Computed values

Ca2AlGe2 (C2/m) / r²SCAN / C46 -6.0 GPa
IrGaS3 (P2_1/m, #11) / r2SCAN+rVV10 / C46 4.0 GPa
Al4Sc4Y5 (C2/m, #12) / r²SCAN / C44 48.3 GPa / C55 21.1 GPa / C66 49.0 GPa / C15 8.1 GPa / C25 -7.8 GPa / C35 7.9 GPa
LiXe3F12As (P2_1, #4) / r2SCAN+rVV10 / C11 33.0 GPa / C12 8.3 GPa / C13 6.2 GPa / C22 30.5 GPa / C23 5.0 GPa / C33 29.9 GPa
C22H30N4O6 (P-1, #2) / r2SCAN+rVV10 / C11 18.7 GPa / C12 11.2 GPa / C13 12.8 GPa / C22 22.3 GPa / C23 9.0 GPa / C33 17.8 GPa
V2Co2PbO8 (I4_1cd, #110) / r2SCAN+U / C11 155 GPa / C12 57.5 GPa / C13 60.7 GPa / C33 144 GPa / C44 48.0 GPa / C66 46.7 GPa
TiCl3 (P3_1, #144) / r2SCAN+U+rVV10 / C11 48.5 GPa / C12 14.6 GPa / C13 5.6 GPa / C33 25.6 GPa / C44 5.5 GPa / C14 -0.1 GPa
Zn2SiO4-IV / r²SCAN / C44 47.6 GPa / C55 43.3 GPa / C66 33.8 GPa
ZrYLa2As4 (P2/m, #10) / r2SCAN+rVV10 / C46 24.6 GPa
Zr5TiIr6 (C2/m) / r²SCAN / C11 309 GPa / C12 158 GPa / C13 138 GPa / C22 314 GPa / C23 196 GPa / C33 250 GPa
RhFeSrGe2 (I-4m2, #119) / r²SCAN / C11 152 GPa / C12 42.7 GPa / C13 54.1 GPa / C33 102 GPa / C44 61.3 GPa / C66 47.7 GPa
WAlSi (Fdd2) / r²SCAN / C44 73.4 GPa / C55 139 GPa / C66 96.3 GPa
MgHfPdCu (F-43m) / r²SCAN / C11 170 GPa / C12 106 GPa / C44 60.8 GPa
Sn2Rh3Sr (P6/mmm, #191) / r²SCAN / C11 178 GPa / C12 55.9 GPa / C13 98.6 GPa / C33 268 GPa / C44 73.5 GPa
SrPdP2O7 (Imma) / r²SCAN / C44 46.0 GPa / C55 26.3 GPa / C66 19.2 GPa
Ru5WSc2Si2 (P4/mbm, #127) / r²SCAN / C11 351 GPa / C12 159 GPa / C13 159 GPa / C33 401 GPa / C44 132 GPa / C66 128 GPa
InTm2 (P6_3/mmc, #194) / r²SCAN / C11 106 GPa / C12 62.4 GPa / C13 26.3 GPa / C33 115 GPa / C44 39.7 GPa
Au3LaSr2 (Cmmm, #65) / r²SCAN / C11 80.3 GPa / C12 35.2 GPa / C13 33.4 GPa / C22 77.2 GPa / C23 33.0 GPa / C33 82.8 GPa
C22H28F2O9 (C2, #5) / r2SCAN+rVV10 / C44 5.6 GPa / C55 9.7 GPa / C66 5.3 GPa / C15 -3.9 GPa / C25 -1.5 GPa / C35 -7.8 GPa
Sc4SnC2Sb (P-6m2) / r²SCAN / C11 197 GPa / C12 64.0 GPa / C13 52.7 GPa / C33 197 GPa / C44 60.4 GPa
Ag3MgSc2 (P4/mmm, #123) / r²SCAN / C11 100 GPa / C12 67.8 GPa / C13 70.5 GPa / C33 105 GPa / C44 47.6 GPa / C66 54.2 GPa
GaMn3Nb2 (C2, #5) / r²SCAN / C11 237 GPa / C12 60.5 GPa / C13 50.5 GPa / C22 244 GPa / C23 61.2 GPa / C33 277 GPa
Ni16Mn6P7 (Fm-3m, #225) / r²SCAN / C11 334 GPa / C12 127 GPa / C44 98.8 GPa
C14H26CdN2O12 (P-1, #2) / r2SCAN+rVV10 / C11 21.8 GPa / C12 8.6 GPa / C13 12.8 GPa / C22 29.9 GPa / C23 24.4 GPa / C33 57.6 GPa